DFT results

compound	space group	theory	result
C40 tantalum digermanide	-	the bands' velocities (r²SCAN, with PBEsol's spin-orbit correction)	plasma energy in r2SCAN, with any correction for spin-orbit coupling 3.80 eV
CuNbTi	P4/nmm	r2SCAN meta-GGA	formation energy -0.07 eV per atom
SSiTe	C2/m	r2SCAN meta-GGA	formation energy -0.40 eV per atom
Ba4Ga3Si	Pmm2	optB86b-vdW	magnetic moment 0.00 μB per atom